DFT results

Compound & System & Method & Remark & Result \\
\hline
a shorted capacitor of wurtzite AlN (0001) between IrAl(110) electrodes & 8 cation planes thick, CsCl-type IrAl strained to fit the film, abrupt single-domain model & r2SCAN+rVV10 & not checked against measurements; the electrode is strained by up to 5.8%; sensitive to the k-mesh & D (mid-film) 135.4 μC/cm² \\
silicon (001) (clean, 2x1 reconstruction) & band of the bend of GeH bonded to three Si (2 modes per cell) at the reacting site after the step PH3(g) → PH2* + H* (at the two atoms of one dimer (bare Si and bare Ge)), 2.4 nm² per periodic cell & r2SCAN+rVV10 & the product may have lower forms & intensity-weighted mean harmonic frequency 571 cm⁻¹; harmonic wavenumber ν̃ of the deuterated analogue (D instead of H) 406 cm⁻¹ \\
gas-phase dissociation ZnEt2(thf)⁺ → ZnEt2 + THF⁺ & thf: tetrahydrofuran & ωB97M-V//ωB97X-D3(BJ) & not checked against measurements & dissociation energy D_0 2.39 eV \\
fluorine-terminated m-HfO$_{2}$(-111) with a F surface density of 18.3 nm⁻² & ligand transfer F* + Si(CH3)4 → CH3* + SiF(CH3)3, which hands CH3 to a top Hf atom (originally bonded to 5 F and 3 O), 1.31 nm² slab cell & ωB97M-V//r2SCAN+rVV10 & not checked against measurements; the starting site has a lower form; the surface is metastable, as it has a lower form & ΔE$_{ads}$ before reaction (negative if bound) -0.44 eV; E$_{rxn}$ for the most stable form of the surface found, isolated reactants to isolated products 0.66 eV \\